## RuCp(CO) adsorbed on Ru(0001)
rev-vdW-DF2 results
remark: this method missed its lab check
formation energy relative to Ru(s), CH4(g), H2O(g) and H2(g): 5.71 eV

## cubic Y2O3 (Ia-3), vacancy of Y, charge -3, on the Y site with 6 O at 2.28 Å, atom: O with 3 Y at 2.13 to 2.24 Å, 2.6 Å from the defect
r2SCAN ΔSCF results
remark: such values missed their lab check
EB(O 1s) − EB(O 1s, perfect crystal): -1.47 eV
initial-state contribution to the O 1s core-level shift relative to the perfect crystal: -1.46 eV
final-state term of the O 1s CLS (referenced to the defect-free bulk): -0.01 eV

## gaseous bis(tert-butylamino)silane (SiH2(NHtBu)2), N atom (bonded to H, C and Si; one of 2 alike), free molecule
RPBE ΔSCF on r2SCAN+rVV10 geometries results
N 1s core-electron binding energy (CEBE) relative to vacuum after calibration to a single measured line: 403.47 eV
N 1s binding energy shift relative to N bonded to 3 H in gas-phase NH3: -2.05 eV

## GaAs (F-43m) with C on 6.25% of the As sites (1.4×10²¹ cm⁻³), periodic array of neutral dopants, at the undoped r2SCAN lattice, no spin-orbit coupling
HSE06 on r2SCAN geometries results
remark: this method missed its lab check
calculated bandgap shift upon doping, measured between the host-like band edges: -0.265 eV

## Cu (Fm-3m), (401) surface, unreconstructed, vicinal to (100)
r2SCAN+rVV10 on rescaled PBEsol geometries results
remark: not checked against measurements
γ_surf: 2.13 J/m^2
lab value: Cu (Fm-3m): mean surface energy = 1.725 J/m² (crystal-vapour)

## polar orthorhombic (Pca21) ZrO2 with Ga on 6.25% of the cation sites and compensating vacancies on 1.56% of the O sites, (111) layer biaxially strained by +2%, one Zr30Ga2O63 quasirandom cell, no configurational averaging
HSE06 on r2SCAN+rVV10 geometries results
remark: not checked against measurements
calculated electronic band gap (counting any defect levels): 5.09 eV

## HfZrO4 (Pc), diffusion of interstitial boron, an ordered alloy, path: the lowest for long-range travel along one line, charge -1
HSE06 hybrid DFT results
remark: a rival form or path lies close; not checked against measurements
migration volume (positive if pressure raises the barrier): 2.7 Å3
slope of migration energy vs. tensile biaxial strain in the (001) plane: 24 meV/%
dE_m/dε (uniaxial stress ∥ [100], tensile ε > 0): 52 meV/%

## AlN (P63mc), ordered alloy with Ca substituting for 1 of 8 Al atoms, wurtzite structure, neutral Al7CaN8 cell of symmetry Cm, in shear on (10-10) along [-12-10], other stresses relaxed
r2SCAN meta-GGA results
remark: the cell distorts with no load, and only one orientation of that was followed; on a k-mesh that may miss the band edges
calculated HOMO–LUMO gap under 0% shear strain (zero if the impurity introduces free carriers): 0.75 eV
calculated HOMO–LUMO gap under 1.4% shear strain (zero if the impurity introduces free carriers): 0.74 eV
calculated HOMO–LUMO gap under 3.5% shear strain (zero if the impurity introduces free carriers): 0.74 eV
calculated HOMO–LUMO gap under 7% shear strain (zero if the impurity introduces free carriers): 0.72 eV
calculated HOMO–LUMO gap under 10.5% shear strain (zero if the impurity introduces free carriers): 0.68 eV
calculated HOMO–LUMO gap under 14% shear strain (zero if the impurity introduces free carriers): 0.57 eV

## exit-channel complex of the protolysis SiH3N(CH3)2(g) + HCOOH(g) → SiH3OCHO(g) + HN(CH3)2(g), spin multiplicity 1
ωB97X-D3(BJ) results
entropy relative to the separated reactants at 298 K and 1 bar: -172.7 J/(mol K)
Hirshfeld charge of the first reactant fragment: 0.16 e

## Ce-doped antipolar orthorhombic Pbca Hf0.5Zr0.5O2 with 6.25% of the cation sites occupied by Ce, epitaxially strained to the (111) plane of the polar phase at -1% biaxial strain, in its own lowest-energy orientation, single Hf15Zr15Ce2O64 SQS
DFT-LDA results
remark: not checked against measurements
shortest edge length of the pseudo-cubic unit cell: 4.991 Å
intermediate pseudocubic lattice parameter: 5.022 Å
largest pseudocubic lattice parameter: 5.188 Å

## one H2O molecule on free-standing graphene with a six-atom hole (one ring) whose 6 rim atoms are replaced by N
RPBE-D3(0) on r2SCAN+rVV10 geometries results
remark: r2SCAN+rVV10 missed its lab check on the few such cases measured
adsorption energy E_ads in the physisorbed state (negative when bound): -0.530 eV

## SiHF on Mo(111)
rev-vdW-DF2 results
remark: some starts fell apart, so it may be short-lived
total net Bader charge summed over the adsorbate atoms: -0.73 e
adsorbate-induced work function change, one adsorbate per 1.2 nm²: 0.19 eV
highest harmonic wavenumber of the adsorbate: 1315 cm^-1

## V_S–P_S vacancy–substitution complex, coplanar, in isolated monolayer 2H-MoS2
HSE06 hybrid DFT results
remark: may be a broken-symmetry spin state; such sites, shapes and spins missed their lab check
μ_spin, net, at charge +1: 0.0 μB

## α-cristobalite SiO2(101) with 4.9 single silanols per nm², band of the bend of OH bonded to Si (the highest in wavenumber of 3 such; one mode per cell) at the reacting site before the step Hf-O-H* + HfCl4 → Hf-O-HfCl3* + HCl (earlier: HfCl4 binds at O-H and loses Cl as HCl, then H2O replaces the grafted group's Cl with OH, releasing HCl (three times)), 1.6 nm² cell
r2SCAN+rVV10 results
remark: such values missed their lab check in r2SCAN+rVV10
harm. freq.: 1088 cm^-1
harmonic band position after H → D exchange: 808 cm^-1

## amorphous In-Zn oxide (In:Zn = 1:1), In atom (bonded to 5 O; to 6 O without the defect; 3.88 Å from the defect) at an O vacancy (charge +2; the missing O was bonded to 4 In; nearest metals In at 1.8 Å, In at 2.3 Å, In at 2.7 Å, In at 2.7 Å and In at 3.4 Å)
LAK on r2SCAN geometries results
remark: such values missed their lab check, which had only other elements; a learned potential made the glass; the structure isn't a minimum in HSE06; includes a lasting rearrangement of the glass
¹¹⁵In C_Q: -118 MHz

## elementary step Ta(NH2)Br2* → Ta(NH)Br2* + H* on the N-terminated (10-11) surface of ε-phase TaN
r2SCAN+rVV10//rev-vdW-DF2 results
remark: this method puts whole depositions too far uphill
ΔEr (each adsorbed species calculated separately): -1.52 eV